Calculated properties

Sb2S3, ultrathin sheet, under an in-plane biaxial strain of +1.6% by revPBE+D3(BJ) -> strain energy per atom 3.268 meV per atom, average in-plane stress (tensile positive) 0.916 N/m